Computed values

Within r²SCAN, Cu Σ5 (001) twist GB (fcc) with N (1 solute atom per 0.64 nm²) (remark: this method missed its lab check) is found to have a segregation energy from an interstitial site in bulk Cu (negative if bound) (most stable site) of -0.64 eV.
Within HSE06 ΔSCF on r²SCAN+rVV10 geometries, an O atom (bonded to H and C) of gaseous butanol (BuOH) (isolated molecule) is found to have a core-level O 1s binding energy (from the vacuum level, calibrated to one measured line) of 538.64 eV and a core-level O 1s binding-energy shift (relative to O bonded to 2 H in gaseous H2O) of -1.26 eV.
Within r²SCAN ΔSCF, an In atom (with a share of the trapped electrons; neighbours O at 2.11, 2.16, 2.26 and 2.28 Å; nearest metal In at 2.72 Å; 4.43 Å from the defect) at interstitial H (charge -1; as a hydroxyl; nearest metals Ga at 2.3 Å, In at 2.5 Å, In at 2.5 Å, In at 2.8 Å and Ga at 2.9 Å) in amorphous mixed oxide of indium, gallium and zinc in the atomic proportions 3:1:1 (remark: not checked against measurements; a learned potential made the glass; it may ionize in a larger cell; metals trap two of the electrons, and in HSE06 such forms are almost never as stable as charge +1; includes a lasting rearrangement of the glass; without the cell's charged background, about 0.2 eV higher per unit of positive charge) is found to have a core-level In 3d binding-energy shift (relative to its element's mean in the defect-free film) of -0.42 eV.
Mo-Si divacancy in Mo5Si3 (I4/mcm) was studied in PBEsol + transition-state theory with r²SCAN vibrations (remark: the same calculation in r2SCAN missed its lab check on diffusion in compounds; a lower path may exist), where its log10 of the defect's own diffusion coefficient in cm²/s at 300 °C (along c) equals -18.4.
The P_{Al} defect in wurtzite AlN (energetically preferred configuration in each charge state) was studied in HSE06 (remark: not checked against measurements), where its change in formation energy at a hydrostatic volume change of -1.5% (charge 0) equals 69 meV, its change in formation energy at a hydrostatic volume change of +1.5% (charge 0) equals -72 meV, its change in formation energy at -2% biaxial strain in the (001) plane (charge 0) equals -210 meV, its change in formation energy at +2% biaxial strain in the (001) plane (charge 0) equals 178 meV, its change in formation energy at -1% strain under uniaxial stress along [100] in the most favourable orientation (charge 0) equals -36 meV and its change in formation energy at +1% strain under uniaxial stress along [100] in the most favourable orientation (charge 0) equals 31 meV.
substitutional F at the O site in amorphous InGaZnO4 (fourfold O site in the pristine host, with Zn at 1.91 Å and In at 2.16, 2.16 and 2.29 Å) was studied in HSE06 (relaxed in HSE06) (remark: a learned potential made the glass; not checked against measurements; one site in one model), where its reaction energy of filling the O vacancy (negative if favourable) (from ½F2, charge 0 when empty and +1 when filled, Fermi level at the conduction band minimum) equals -4.35 eV and its reaction energy of filling the O vacancy (negative if favourable) (from ½F2, charge +2 when empty and +1 when filled, Fermi level at the conduction band minimum) equals -5.32 eV.
adsorbed NiO(CH2CHCH2) on Ni(111) was studied in rev-vdW-DF2 (remark: this method missed its lab check), where its formation energy (against Ni(s), CH4(g), H2O(g) and H2(g)) equals 2.80 eV.
Within LDA, zinc and niobium co-doped zinc blende GaN, 33.3 at.% Zn and 16.7 at.% Nb on the cation sublattice (fully relaxed, single Ga24Zn16Nb8N48 SQS) (remark: not checked against measurements) is found to have a lattice constant a of 4.534 Å.
Within ωB97M-V//ωB97X-D3(BJ), the gas-phase ion-pair formation e⁻ + Ga(OEt)3 → Ga(OEt)2⁻ + OEt⁺ (rearranged) + e⁻ (remark: not checked against measurements) is found to have a thermochemical threshold energy at 0 K of 7.65 eV.
gaseous ZrCpCl (name: chloro(cyclopentadienyl)zirconium) was studied in ωB97M-V//ωB97X-D3(BJ), where its ground-state spin multiplicity equals 3.
N at the Σ3 (112)[1-10] symmetric tilt grain boundary (coherent twin) in bcc Mo (1.37 solute atoms per nm²) was studied in r²SCAN (remark: this method missed its lab check), where its segregation energy from its most stable site in bulk Mo (negative if bound) (most stable site) equals -1.46 eV.
an unsupported (111) nanosheet comprising 3 cationic layers of orthorhombic Pca21-ZrO2 (polar axis [001], coverage of 4 H2O per 46 Å² on each face, with 1 H⁺ per 46 Å² shifted from the positive face to the negative face) was studied in HSE06 on r²SCAN+rVV10 geometries (remark: not checked against measurements; some molecules are loosely bound and turn easily; sensitive to the arrangement of H; the k-mesh can miss a band edge), where its electron affinity (from the bulk band edge, polarization's positive face) equals 1.37 eV and its electron affinity (from the bulk band edge, polarization's negative face) equals 0.73 eV.
the gas-phase reaction Hf(OEt)4 → HfH(OEt)3 + MeCHO was studied in r²SCAN-D4//ωB97M-V (remark: not checked against measurements; the saddle lies below the separated products), where its activation enthalpy at 298 K (one step) equals 194.6 kJ/mol.
interstitially incorporated Rh in amorphous Cu50Zr50 (initial guess: largest voids, structure relaxed, mean across sites) was studied in r²SCAN (remark: a learned potential made the glass), where its Bader charge of Rh (at the easiest hop's saddle) equals -1.57 e, its Bader volume of Rh (at the easiest hop's saddle) equals 22.2 Å³, its magnetic moment of Rh (at the easiest hop's saddle) equals 0.0 μB and its distance from Rh to its nearest atom (at the easiest hop's saddle) equals 2.47 Å.
Within LC-ωPBE-D3(BJ)/SMD//B3LYP-D4 with no outer waters, the aqueous equilibrium [Zn(H2O)6]²⁺ + C2H8N2 ⇌ [Zn(C2H8N2)(H2O)4]²⁺ + 2 H2O (ligand, in any protonation state: ethylenediamine) (remark: the same calculation in ωB97M-V/SMD missed its lab check; the method's mean absolute error on like measurements is 8.8 log units) is found to have a log10 of the binding constant at 25 °C of 13.6.
The (100) surface plane of Ag (Fm-3m) (16.4 Å thick slab, relaxed (1×1) surface cell, cleaved between planes 2.05 Å apart, topmost Ag atom) was studied in r²SCAN, where its outward displacement from the bulk site equals -0.06 Å, its lateral displacement from the bulk site equals 0.00 Å, its Bader charge equals -0.02 e and its shortest Ag-Ag distance equals 2.868 Å.
A Ga atom (neighbours O at 1.84, 1.87, 1.93 and 2.15 Å; H at 1.73 Å; nearest metal Ga at 3.10 Å; 1.73 Å from the defect) at an O vacancy holding one H (charge +1; as H on metal; the missing O was bonded to 2 In and 1 Ga; nearest metals Ga at 1.7 Å, In at 2.2 Å, In at 2.3 Å, Zn at 2.7 Å and Zn at 3.5 Å) in amorphous mixed oxide of indium, gallium and zinc in the atomic proportions 4:2:3 was studied in HSE06 on r²SCAN geometries (remark: such values missed their lab check; a learned potential made the glass), where its quadrupole coupling C_Q of ⁷¹Ga equals -24.1 MHz and its field-gradient asymmetry η equals 0.80.
Within r²SCAN+rVV10, an unsupported (011) nanosheet comprising 4 cationic layers of orthorhombic Pca21-Hf0.5Zr0.5O2 (polar axis c, Hf and Zr in alternate planes, 1×2 cell, with 1 × (O²⁻ added on the positive face and O²⁻ taken off on the negative face) per 75 Å² cell, faces named by its polarization as cut) (remark: not checked against measurements; the film left that phase as it relaxed, and what it became depends on the search; the k-mesh can miss a band edge) is found to have an ionisation energy (polarization's positive face) of 6.61 eV, an ionisation energy (polarization's negative face) of 5.87 eV, an electron affinity (polarization's positive face) of 2.76 eV, an electron affinity (polarization's negative face) of 2.02 eV and a calculated band gap (counting any surface states) of 3.85 eV.
W2CoB2 (Immm) ((110) single crystal, in-plane transport perpendicular to [1-11], fully diffuse surface scattering (p = 0)) was studied in r²SCAN + a Boltzmann size-effect model (remark: not checked against measurements; its bulk resistivity comes from a calculation that missed its lab check), where its square-wire resistivity at 295 K (5 nm wide) equals 40.8 μΩ cm, its square-wire resistivity at 295 K (10 nm wide) equals 29.4 μΩ cm and its square-wire resistivity at 295 K (20 nm wide) equals 23.8 μΩ cm.
Within r²SCAN+rVV10, (3-aminopropyl)triethoxysilane adsorbed on bare TiN(100) (molecular adsorption, coverage 0.56 nm⁻²) (remark: this method missed its lab check) is found to have an adsorption energy (negative if bound) of -2.45 eV.
Within r²SCAN+rVV10, the band of the twist of BH2 bonded to Ge and Si (mixed with the wag of H bonded to B and Si; one mode per cell) at the reacting site after the step B2H6(g) → BH3* + BH3(g) (at the two atoms of one dimer (bare Si and bare Ge)) on (2×1) Si(001) with H termination everywhere else (computational cell 2.4 nm² in area) (remark: the product may have lower forms) is found to have a share of the named motion in the band of 58 %.
the gas-phase reaction HfCp2(NH2)2 → HfCp2(NH2) + NH2 was studied in ωB97M(2)//PBE0-D3(BJ) (remark: not checked against measurements), where its bond dissociation enthalpy at 298 K equals 366.6 kJ/mol.
the gas-phase dissociation ZnEt(NMe2)⁺ → ZnEt + NMe2⁺ was studied in ωB97M-V//ωB97X-D3(BJ) (remark: not checked against measurements; unsure, as CCSD(T) disagrees; a structure keeps a stray imaginary mode; a ground state's spin is unsure; the ion is taken intact, though it has a lower isomer), where its dissociation energy at 0 K equals 4.44 eV.
An O atom (bonded to 3 In and 1 Zn; 3.67 Å from the defect) at an O vacancy holding one H (charge -1; as H on metal; the missing O was bonded to 3 In and 1 Zn; nearest metals In at 1.7 Å, In at 2.1 Å, In at 2.5 Å, In at 2.7 Å and Zn at 3.7 Å) in amorphous In-Ga-Zn oxide (In:Ga:Zn = 3:1:2) was studied in LAK on r²SCAN geometries (remark: such values missed their lab check; a learned potential made the glass; it may ionize in a larger cell; metals trap two of the electrons, and in HSE06 such forms are almost never as stable as charge +1), where its quadrupole coupling C_Q of ¹⁷O equals -2.57 MHz.